Calculations on a substrate-free ZrO2 film 6 cation layers thick, cut parallel to the (110) plane of the tetragonal P42/nmc crystal (reference cell for hkl: 3.6 × 3.6 × 5.2 Å, adsorbate loading per face: 2 H2O per 26 Å²) with r2SCAN+rVV10 (remark: not checked against measurements) yield an effective coordination number (ECN) in cation layer 1 from the surface, top and bottom averaged of 7.6, an effective coordination number (ECN) in cation layer 2 from the surface, top and bottom averaged of 6.3 and an effective coordination number (ECN) in cation layer 3 from the surface, top and bottom averaged of 6.8.
Calculations on a free-standing (201) film of 8 cation layers cut from antipolar orthorhombic (Pbca) HfO2 (indexed on a 10.0 × 5.2 × 5.0 Å cell, bare) with r2SCAN+rVV10 (remark: not checked against measurements) yield an effective coordination number (ECN) in cation layer 1 from the surface, top and bottom averaged of 4.9, an effective coordination number (ECN) in cation layer 2 from the surface, top and bottom averaged of 6.6, an effective coordination number (ECN) in cation layer 3 from the surface, top and bottom averaged of 6.9 and an effective coordination number (ECN) in cation layer 4 from the surface, top and bottom averaged of 6.8.
Calculations on free-standing wz-ZnO(11-20) (bulk space group P6_3mc, thickness of 10 cation layers) (3 HF(ads) per side per cell, cell area 29 Å²) with r2SCAN+rVV10 (remark: not checked against measurements) yield an effective coordination number (ECN) in cation layer 1 from the surface, top and bottom averaged of 4.7, an effective coordination number (ECN) in cation layer 2 from the surface, top and bottom averaged of 4.0, an effective coordination number (ECN) in cation layer 3 from the surface, top and bottom averaged of 4.0, an effective coordination number (ECN) in cation layer 4 from the surface, top and bottom averaged of 4.0 and an effective coordination number (ECN) in cation layer 5 from the surface, top and bottom averaged of 4.0.
Calculations on a free-standing (010) film of 4 cation layers cut from non-polar orthorhombic (Pbcn) Hf0.5Zr0.5O2 (indexed on a 4.9 × 5.7 × 5.2 Å cell, Hf and Zr in alternate planes, bare) with r2SCAN+rVV10 (remark: not checked against measurements) yield an effective coordination number (ECoN) of cation layer 1 from the higher-vacuum-level surface of 4.7, an effective coordination number (ECoN) of cation layer 2 from the higher-vacuum-level surface of 5.7, an effective coordination number (ECoN) of cation layer 3 from the higher-vacuum-level surface of 5.7 and an effective coordination number (ECoN) of cation layer 4 from the higher-vacuum-level surface of 4.8.